With r²SCAN + T-matrix and Boltzmann transport, we obtain for P on the O site (P_O) in magnesia (Fm3̄m) (charge -1, no free-carrier scattering, 1e20 defects/cm³, 300 K, relaxation-time approximation) (remark: this method missed its lab check on dopants that give free carriers; the defect's scattering is probably a little low) a phonon frequency (below which 50% of the heat is carried) of 5.0 THz and a phonon mean free path (below which 50% of the heat is carried) of 37 nm.

Calculations on randomly placed B atoms on C sites in WC (P-6m2) (11.8 per 100 lattice sites, or 24% of the C sites) with DFT-PBEsol yield a root-mean-square displacement of the atoms from their lattice sites of 0.02 Å and a largest principal strain against the perfect crystal at equal volume (in any cell, uncertain by up to 2 points) of 0.4 %.

Calculations on the gas-phase dissociative ionization e⁻ + Ti(NMe2)4 → Ti(NMe2)3 + NMe2⁺ + 2 e⁻ with r²SCAN-D4//ωB97X-D3(BJ) (remark: not checked against measurements; a ground state's spin is unsure; the ion is taken intact, though it has a lower isomer) yield a thermochemical threshold energy at 0 K of 11.94 eV.

With RPBE-D3//r²SCAN+rVV10, we obtain for SiF₄ on 4H-polytype SiC(0001) whose top Si atoms each carry one OH (coverage 1.02 per nm², intact) (remark: not checked against measurements; an idealized termination) an adsorption energy (negative if bound) of -0.23 eV.

Calculations on Nb₂B₃ (Cmcm) with RPBE (remark: not checked against measurements) yield a ballistic conductance per area (across the (001) plane) of 0.805 ×10¹⁵ S/m², a ballistic conductance per area (across the (100) plane) of 0.698 ×10¹⁵ S/m², a ballistic conductance per area (across the (010) plane) of 0.560 ×10¹⁵ S/m², a ballistic conductance per area (across the (110) plane) of 0.695 ×10¹⁵ S/m², a ballistic conductance per area (across the (101) plane) of 0.724 ×10¹⁵ S/m² and a ballistic conductance per area (across the (011) plane) of 0.802 ×10¹⁵ S/m².

Calculations on an In atom (neighbours O at 2.07, 2.08, 2.16, 2.21 and 2.29 Å; nearest metal Zn at 3.01 Å; 4.02 Å from the defect) at an O vacancy (charge +1; the missing O was bonded to 2 In and 2 Zn; nearest metals Zn at 1.9 Å, In at 2.1 Å, In at 2.4 Å, Ga at 3.0 Å and Zn at 3.4 Å) in amorphous InGaZnO₄ (a-InGaZnO₄) with LAK on r²SCAN geometries (remark: a learned potential made the glass; it may ionize in a larger cell; this form is never the stable one in HSE06) yield a net s spin on the atom (in its PAW sphere) of 0.004 electrons, a net p spin on the atom (in its PAW sphere) of 0.000 electrons and a net d spin on the atom (in its PAW sphere) of 0.000 electrons.

With RPBE//r²SCAN+rVV10, we obtain for the etch reaction HfF4(s) + 4 CH3OH(g) → Hf(OCH3)4(g) + 4 HF(g) of solid HfF₄ (C2/c) (remark: only r2SCAN+rVV10 has a lab check's verdict) an overall reaction energy per atom removed of 2.59 eV.

With DFT-r2SCAN, we obtain for H on S's site in zinc-blende CdS (F-43m) a Bader charge of the H atom (defect charge +1) of -0.41 e.

Calculations on a free-standing 0.63 nm diameter [2-1-10] nanowire of Os (P63/mmc) (6 atoms per repeat, 300 K, current along the wire) with RPBE on rescaled r²SCAN geometries (remark: not checked against measurements) yield a ballistic conductance of 5.20 G₀, a ballistic conductance per cross-sectional area of 1.29 ×10¹⁵ S/m², a ratio to the bulk's ballistic conductance per area of 1.10 and a ratio to the bulk's conductivity (at the same constant relaxation time) of 0.470.

Calculations on the dissociation of adsorbed CCC to adsorbed C2 and C on the Si termination of IrSi(011) (cell with b < a < c) with rev-vdW-DF2 (remark: not checked against measurements) yield a reaction energy (each species adsorbed separately) of 0.92 eV.

Calculations on one He atom in organosilicate glass (SiCOH) with two methyl groups to three Si (modelled as Si27C18O45H54) (at one cell's lowest site, centred 2.35 Å from the nearest atom of the undisturbed glass, closest contact He to H 2.47 Å) with PBE0-D3(BJ) on r²SCAN+rVV10 geometries (remark: not checked against measurements; the glass is a bond-switching model) yield a solution energy (from the free gas, negative if bound) of -0.04 eV.

Calculations on the reaction O-H* + Mo(NMe2)4 → O-Mo(NMe2)3* + HNMe2 (Mo(NMe2)4 = tetrakis(dimethylamido)molybdenum) at a full inhibitor layer of (dimethylamino)trimethylsilane (bound by SiMe3(NMe2) + H* → SiC3H9* + C2H7N; 2.8 per nm²), less one molecule per cell, on a-SiO₂ with an OH site density of 4.1 sites/nm² (1.45 nm² cell, gas at 10 Pa) with transition-state theory on rev-vdW-DF2//r²SCAN+rVV10 (remark: not checked against measurements; from a constrained structure, not a true saddle; its electronic state is in doubt; one patch of a glass that a learned potential made; the slab has a lower form; with estimated vibrations) yield a Arrhenius activation energy of the reaction from the adsorbed state (250 °C) of 1.02 eV, a log10 of the rate constant of the reaction from the adsorbed state in s⁻¹ (250 °C) of 0.0, a log10 of the reverse rate constant in s⁻¹ (250 °C) of 2.3 and a log10 of the reaction probability per collision (250 °C) of -14.4.

Calculations on O in an interstitial position (Oᵢ) in PtAl (P2₁3) with DFT-r2SCAN yield a relaxation volume (216-site supercell) of 13.1 Å³, a distance from the defect atom to the nearest Al atom of 1.82 Å and a Bader charge of the O defect atom of -1.67 e.

With r²SCAN+rVV10, we obtain for C₂H₄ on AlN(0001) terminated by a 3:1 mix of NH₂ and NH₃ on the top Al atoms (coverage 1.00 per nm², intact) (remark: the slab has an unscreened polarization field) a shortest nonbonded distance from adsorbate C to surface H of 2.67 Å, a largest change in C-H bond length on adsorption of 0.002 Å and a largest change in C-C bond length on adsorption of 0.001 Å.

With RPBE//r²SCAN+rVV10, we obtain for initially clean amorphous HfO₂ after adsorption of 0.8 HCl/nm² (1.20 nm² cell) (remark: one patch of a glass that a learned potential made) a shift of the vacuum level from the unmodified surface (against the potential deep in the slab) of 0.09 eV.

Calculations on the gas-phase reaction CH3OH → CH2OH + H with PBE0-D3(BJ) (remark: not checked against measurements) yield a reaction enthalpy at 298 K of 384.7 kJ/mol and a reaction entropy at 298 K and 1 bar of 117 J/(mol K).

Calculations on the reaction CH₂ClI(g) + e⁻ → CHClI⁻(g) + H(g) with ωB97M-V//ωB97X-D3(BJ) (remark: not checked against measurements) yield a thermochemical threshold energy at 0 K of 2.42 eV.

Calculations on a C atom (in CO; bonded to O, and to 2 Si and Ti of the surface) of reacted CoCp(CO)2 (split into C5H5Co (on Si and Ti), CO (on Ti) and CO (on Si and Ti)) on pristine C54 TiSi₂(001) (coverage 0.64 per nm²) with RPBE ΔSCF on r²SCAN+rVV10 geometries (remark: not checked against measurements; the thin slab distorts; the surface is metastable, as it has a lower form; other products may be lower) yield a core-level C 1s binding-energy shift (relative to C bonded to O and Co in gaseous CoCp(CO)2, after adding the adsorbate-free surface's work function) of -5.04 eV.

Calculations on the elementary step SiBrCl₂* + * → SiBrCl* + Cl* on NbSi₂(101̄2) with Si termination with RPBE//rev-vdW-DF2 (remark: not checked against measurements) yield a reaction energy (each species adsorbed separately) of -0.23 eV.

Calculations on scission of surface-bound CHCCHCHC into surface-bound CCHCHC and CH on the Al termination of θ-CuAl₂(001) with harmonic transition-state theory on optB88-vdW//rev-vdW-DF2 (remark: the same calculation in rev-vdW-DF2 missed its lab check on barriers; the surface itself rearranges) yield a log10 of the forward rate constant in s⁻¹ (200 °C) of -2.9, a log10 of the forward rate constant in s⁻¹ (300 °C) of -0.1, a log10 of the forward rate constant in s⁻¹ (400 °C) of 1.9 and a log10 of the backward rate constant in s⁻¹ (300 °C, per site at unit coverages) of 2.2.

Calculations on gaseous Ru(dmbd) (name: (2,3-dimethylbutadiene)ruthenium) with binary-encounter-Bethe (BEB) theory on Hartree-Fock orbitals with an ωB97M-V threshold (remark: not checked against measurements; Hartree-Fock's electronic state may differ from DFT's) yield a peak total electron-impact ionization cross section of 24.2 Å² and an electron energy at the peak of the ionization cross section of 69 eV.

With r²SCAN+SOC, we obtain for La₃Pd₄Si₄ (Immm) (r2SCAN structure, axes a < b < c) a product ρλ of resistivity and mean free path (constant mean free path, along a) of 13.0 ×10⁻¹⁶ Ω m², a product ρλ of resistivity and mean free path (constant mean free path, along b) of 15.9 ×10⁻¹⁶ Ω m², a product ρλ of resistivity and mean free path (constant mean free path, along c) of 27.9 ×10⁻¹⁶ Ω m² and a product ρλ of resistivity and mean free path (constant mean free path, from the conductivity's mean over directions) of 17.1 ×10⁻¹⁶ Ω m².

Calculations on the reaction SiCl3* → SiCl2* + Cl* on Ni-terminated δ-Ni2Si(100) (axes b < a < c) with r²SCAN+rVV10//rev-vdW-DF2 (remark: not checked against measurements) yield a reaction energy (each species adsorbed separately) of -0.31 eV.

With ωB97X-D3(BJ), we obtain for gaseous FeI(CO)⁺ (quintet, cation of: carbonyliodoiron) a zero-point energy of 0.216 eV.